Within MACE-MPA-0 (machine-learned potential), Ag2HgGeS2Te2 in C2, no. 5 is found to have a mean atomic volume of 28 Å³/atom.